Simulation summary

(100)-oriented orthorhombic FeCo6Al5 surface [Cmmm, no. 65] / RPBE (remark: on (100), next to Co and Fe) / RPBE energy of N2 fragments coadsorbed on neighboring sites -1.21 eV
cubic SrVO3 [Pm-3m], (100) surface / RPBE (remark: on the VO2 side of (100), nearest to O) / RPBE energy of N2 fragments coadsorbed on neighboring sites 5.34 eV
Na2AgIn3 [Cm], (10-1) surface / RPBE (remark: on the second side of (10−1), next to In and Na) / RPBE energy of N2 fragments coadsorbed on neighboring sites 3.08 eV
(210)-oriented orthorhombic TmPtGa surface [Pnma, no. 62] / RPBE (remark: on (210), next to Ga, Pt and Tm) / RPBE energy of N2 fragments coadsorbed on neighboring sites 0.20 eV
(100)-oriented cubic Gd3InO surface [Pm-3m, no. 221] / RPBE (remark: on the GdIn side of (100), next to Gd) / RPBE energy of N2 fragments coadsorbed on neighboring sites -2.26 eV
La3Mn4Sn4 [Immm], (011) surface / RPBE (remark: on (011), next to La, Mn and Sn) / RPBE energy of N2 fragments coadsorbed on neighboring sites 0.55 eV
(001)-oriented orthorhombic PrRu2B surface [Pnma, no. 62] / RPBE (remark: on (001), next to B, Pr and Ru) / RPBE energy of N2 fragments coadsorbed on neighboring sites -1.65 eV
(001)-oriented tetragonal DyTiSi surface [P4/nmm, no. 129] / RPBE (remark: on (001), next to Dy, Si and Ti) / RPBE energy of N2 fragments coadsorbed on neighboring sites -1.12 eV
(101)-oriented tetragonal Ca4In2N surface [I4_1/amd, no. 141] / RPBE (remark: on (101), next to Ca, In and N) / RPBE energy of N2 fragments coadsorbed on neighboring sites 0.74 eV
(110)-oriented Heusler Co2MnGe surface / RPBE (remark: on (110), next to Co, Ge and Mn) / RPBE energy of N2 fragments coadsorbed on neighboring sites -0.15 eV
(114)-oriented tetragonal Pt4Cd3In surface [I4/mmm, no. 139] / RPBE (remark: on (114), next to Cd, In and Pt) / RPBE energy of N2 fragments coadsorbed on neighboring sites 4.36 eV
(001)-oriented orthorhombic Mn11Sn8 surface [Pnma, no. 62] / RPBE (remark: on (001), next to Mn and Sn) / RPBE energy of N2 fragments coadsorbed on neighboring sites 0.02 eV
(110)-oriented tetragonal FeCo3Al2 surface [P4/mmm, no. 123] / RPBE (remark: on (110), next to Al, Co and Fe) / RPBE energy of N2 fragments coadsorbed on neighboring sites -0.09 eV